Calculated properties

formula & symmetry & system & theory & V/N [Å³ per atom] \\
\hline
GaAlSb$_{2}$ & P3m1 & - & PBE & 30.1 \\
In$_{6}$Se & R$\bar{3}$m & - & PBEsol & 33.1 \\
Cd2ZnTe3 & Cm & +1% uniaxial strain along [001] & Stillinger-Weber (force field) & 32.1 \\
In$_{7}$NP$_{3}$As$_{3}$ & Imm2 & (001) biaxial strain, ε = +0.75% & GFN1-xTB (tight binding) & 25.6 \\